Sn₄Cu₃PtLa₂ (#115) / DFT (r2SCAN) / imaginary dielectric function ε_2 (interband only) at 3 eV: 11 / imaginary dielectric function ε_2 (interband only) at 5 eV: 8.6
SrRuIrP2 (I-4m2) / DFT (r2SCAN) / imaginary dielectric function ε_2 (interband only) at 0.5 eV: 14 / imaginary dielectric function ε_2 (interband only) at 0.75 eV: 6.8 / imaginary dielectric function ε_2 (interband only) at 1 eV: 10 / imaginary dielectric function ε_2 (interband only) at 1.25 eV: 9.5 / imaginary dielectric function ε_2 (interband only) at 1.5 eV: 12 / imaginary dielectric function ε_2 (interband only) at 2 eV: 14
TiPd9Zn2 (P4/mmm) / DFT (r2SCAN) / imaginary dielectric function ε_2 (interband only) at 0.5 eV: 80 / imaginary dielectric function ε_2 (interband only) at 0.75 eV: 52 / imaginary dielectric function ε_2 (interband only) at 1 eV: 29 / imaginary dielectric function ε_2 (interband only) at 1.25 eV: 28 / imaginary dielectric function ε_2 (interband only) at 1.5 eV: 32 / imaginary dielectric function ε_2 (interband only) at 2 eV: 36
Cd₄AuPdLi₂ (#123) / DFT (r2SCAN) / imaginary dielectric function ε_2 (interband only) at 0.5 eV: 43 / imaginary dielectric function ε_2 (interband only) at 0.75 eV: 23 / imaginary dielectric function ε_2 (interband only) at 1 eV: 22 / imaginary dielectric function ε_2 (interband only) at 1.25 eV: 13 / imaginary dielectric function ε_2 (interband only) at 1.5 eV: 7.3 / imaginary dielectric function ε_2 (interband only) at 2 eV: 3.7
Ga₂Au₂SrBa (#164) / DFT (r2SCAN) / imaginary dielectric function ε_2 (interband only) at 0.5 eV: 51 / imaginary dielectric function ε_2 (interband only) at 0.75 eV: 26 / imaginary dielectric function ε_2 (interband only) at 1 eV: 17 / imaginary dielectric function ε_2 (interband only) at 1.25 eV: 16 / imaginary dielectric function ε_2 (interband only) at 1.5 eV: 18 / imaginary dielectric function ε_2 (interband only) at 2 eV: 11
Sc₄SiTe₃ (#139) / DFT (r2SCAN) / imaginary dielectric function ε_2 (interband only) at 0.5 eV: 8.4 / imaginary dielectric function ε_2 (interband only) at 0.75 eV: 14 / imaginary dielectric function ε_2 (interband only) at 1 eV: 8.3 / imaginary dielectric function ε_2 (interband only) at 1.25 eV: 7.3 / imaginary dielectric function ε_2 (interband only) at 1.5 eV: 7.8 / imaginary dielectric function ε_2 (interband only) at 2 eV: 9.6
AlCuLa₃ (#12) / DFT (r2SCAN) / imaginary dielectric function ε_2 (interband only) at 0.5 eV: 81 / imaginary dielectric function ε_2 (interband only) at 0.75 eV: 63 / imaginary dielectric function ε_2 (interband only) at 1 eV: 47 / imaginary dielectric function ε_2 (interband only) at 1.25 eV: 34 / imaginary dielectric function ε_2 (interband only) at 1.5 eV: 29 / imaginary dielectric function ε_2 (interband only) at 2 eV: 21
AuMg₂ (#62) / DFT (r2SCAN) / imaginary dielectric function ε_2 (interband only) at 3 eV: 6.3 / imaginary dielectric function ε_2 (interband only) at 5 eV: 2.7
Ga₃Au₂Mg₄ (#2) / DFT (r2SCAN) / imaginary dielectric function ε_2 (interband only) at 3 eV: 11 / imaginary dielectric function ε_2 (interband only) at 5 eV: 2.7
BaRuSn4 (I4/mcm) / DFT (r2SCAN) / imaginary dielectric function ε_2 (interband only) at 3 eV: 17 / imaginary dielectric function ε_2 (interband only) at 5 eV: 8.6
Ir₂NiHf (#123) / DFT (r2SCAN) / imaginary dielectric function ε_2 (interband only) at 0.5 eV: 40 / imaginary dielectric function ε_2 (interband only) at 0.75 eV: 52 / imaginary dielectric function ε_2 (interband only) at 1 eV: 37 / imaginary dielectric function ε_2 (interband only) at 1.25 eV: 28 / imaginary dielectric function ε_2 (interband only) at 1.5 eV: 29 / imaginary dielectric function ε_2 (interband only) at 2 eV: 18
AgPdCaSr (#216) / DFT (r2SCAN) / imaginary dielectric function ε_2 (interband only) at 0.5 eV: 6.2 / imaginary dielectric function ε_2 (interband only) at 0.75 eV: 7.5 / imaginary dielectric function ε_2 (interband only) at 1 eV: 10 / imaginary dielectric function ε_2 (interband only) at 1.25 eV: 16 / imaginary dielectric function ε_2 (interband only) at 1.5 eV: 23 / imaginary dielectric function ε_2 (interband only) at 2 eV: 10
AlCoNb₆ (#200) / DFT (r2SCAN) / imaginary dielectric function ε_2 (interband only) at 0.5 eV: 109 / imaginary dielectric function ε_2 (interband only) at 0.75 eV: 79 / imaginary dielectric function ε_2 (interband only) at 1 eV: 71 / imaginary dielectric function ε_2 (interband only) at 1.25 eV: 59 / imaginary dielectric function ε_2 (interband only) at 1.5 eV: 48 / imaginary dielectric function ε_2 (interband only) at 2 eV: 31
ZnPd₅Sc₆ (#65) / DFT (r2SCAN) / imaginary dielectric function ε_2 (interband only) at 0.5 eV: 56 / imaginary dielectric function ε_2 (interband only) at 0.75 eV: 26 / imaginary dielectric function ε_2 (interband only) at 1 eV: 16 / imaginary dielectric function ε_2 (interband only) at 1.25 eV: 9.7 / imaginary dielectric function ε_2 (interband only) at 1.5 eV: 7.1 / imaginary dielectric function ε_2 (interband only) at 2 eV: 5.7
InHf₄MgN₂ (#187) / DFT (r2SCAN) / imaginary dielectric function ε_2 (interband only) at 3 eV: 11 / imaginary dielectric function ε_2 (interband only) at 5 eV: 6.4
Al₁₂Ni (#204) / DFT (r2SCAN) / imaginary dielectric function ε_2 (interband only) at 0.5 eV: 188 / imaginary dielectric function ε_2 (interband only) at 0.75 eV: 116 / imaginary dielectric function ε_2 (interband only) at 1 eV: 95 / imaginary dielectric function ε_2 (interband only) at 1.25 eV: 87 / imaginary dielectric function ε_2 (interband only) at 1.5 eV: 66 / imaginary dielectric function ε_2 (interband only) at 2 eV: 31
Zn₂Ag₉Mg (#123) / DFT (r2SCAN) / imaginary dielectric function ε_2 (interband only) at 0.5 eV: 50 / imaginary dielectric function ε_2 (interband only) at 0.75 eV: 16 / imaginary dielectric function ε_2 (interband only) at 1 eV: 6.7 / imaginary dielectric function ε_2 (interband only) at 1.25 eV: 3.7 / imaginary dielectric function ε_2 (interband only) at 1.5 eV: 2.3 / imaginary dielectric function ε_2 (interband only) at 2 eV: 2.0
Al₂Mo₃GeSi₃ (#5) / DFT (r2SCAN) / imaginary dielectric function ε_2 (interband only) at 0.5 eV: 26 / imaginary dielectric function ε_2 (interband only) at 0.75 eV: 11 / imaginary dielectric function ε_2 (interband only) at 1 eV: 6.8 / imaginary dielectric function ε_2 (interband only) at 1.25 eV: 7.5 / imaginary dielectric function ε_2 (interband only) at 1.5 eV: 12 / imaginary dielectric function ε_2 (interband only) at 2 eV: 17
Ni9Sn2Te (P4/mmm) / DFT (r2SCAN) / imaginary dielectric function ε_2 (interband only) at 3 eV: 9.1 / imaginary dielectric function ε_2 (interband only) at 5 eV: 8.7
GaCuLa (#194) / DFT (r2SCAN) / imaginary dielectric function ε_2 (interband only) at 0.5 eV: 51 / imaginary dielectric function ε_2 (interband only) at 0.75 eV: 60 / imaginary dielectric function ε_2 (interband only) at 1 eV: 40 / imaginary dielectric function ε_2 (interband only) at 1.25 eV: 25 / imaginary dielectric function ε_2 (interband only) at 1.5 eV: 15 / imaginary dielectric function ε_2 (interband only) at 2 eV: 7.9
ZnAgSr (#187) / DFT (r2SCAN) / imaginary dielectric function ε_2 (interband only) at 0.5 eV: 62 / imaginary dielectric function ε_2 (interband only) at 0.75 eV: 18 / imaginary dielectric function ε_2 (interband only) at 1 eV: 8.6 / imaginary dielectric function ε_2 (interband only) at 1.25 eV: 17 / imaginary dielectric function ε_2 (interband only) at 1.5 eV: 17 / imaginary dielectric function ε_2 (interband only) at 2 eV: 9.1
Cu₄PtSi (#12) / DFT (r2SCAN) / imaginary dielectric function ε_2 (interband only) at 3 eV: 9.4 / imaginary dielectric function ε_2 (interband only) at 5 eV: 7.0
BaSrPdIn (R3m) / r2SCAN+rVV10 / imaginary dielectric function ε_2 (interband only) at 3 eV: 4.6 / imaginary dielectric function ε_2 (interband only) at 5 eV: 2.7
Pt₂Rh (#63) / DFT (r2SCAN) / imaginary dielectric function ε_2 (interband only) at 3 eV: 13 / imaginary dielectric function ε_2 (interband only) at 5 eV: 4.4
GaRh₃Mg₂ (#65) / DFT (r2SCAN) / imaginary dielectric function ε_2 (interband only) at 0.5 eV: 36 / imaginary dielectric function ε_2 (interband only) at 0.75 eV: 27 / imaginary dielectric function ε_2 (interband only) at 1 eV: 19 / imaginary dielectric function ε_2 (interband only) at 1.25 eV: 13 / imaginary dielectric function ε_2 (interband only) at 1.5 eV: 12 / imaginary dielectric function ε_2 (interband only) at 2 eV: 14
Rh₂AcSi (#63) / DFT (r2SCAN) / imaginary dielectric function ε_2 (interband only) at 3 eV: 15 / imaginary dielectric function ε_2 (interband only) at 5 eV: 6.3
K4P3 (Cmcm) / r2SCAN+rVV10 / imaginary dielectric function ε_2 (interband only) at 3 eV: 4.9 / imaginary dielectric function ε_2 (interband only) at 5 eV: 4.7
SnCuPt₂ (#139) / DFT (r2SCAN) / imaginary dielectric function ε_2 (interband only) at 3 eV: 15 / imaginary dielectric function ε_2 (interband only) at 5 eV: 6.8
Hf2BiP (P63/mmc) / DFT (r2SCAN) / imaginary dielectric function ε_2 (interband only) at 3 eV: 16 / imaginary dielectric function ε_2 (interband only) at 5 eV: 9.1
SnPt₆La₂B (#166) / DFT (r2SCAN) / imaginary dielectric function ε_2 (interband only) at 3 eV: 10 / imaginary dielectric function ε_2 (interband only) at 5 eV: 8.2
Ga₂FeTi₆ (#189) / DFT (r2SCAN) / imaginary dielectric function ε_2 (interband only) at 3 eV: 20 / imaginary dielectric function ε_2 (interband only) at 5 eV: 8.0
AlTi (#141) / DFT (r2SCAN) / imaginary dielectric function ε_2 (interband only) at 0.5 eV: 46 / imaginary dielectric function ε_2 (interband only) at 0.75 eV: 42 / imaginary dielectric function ε_2 (interband only) at 1 eV: 39 / imaginary dielectric function ε_2 (interband only) at 1.25 eV: 30 / imaginary dielectric function ε_2 (interband only) at 1.5 eV: 25 / imaginary dielectric function ε_2 (interband only) at 2 eV: 22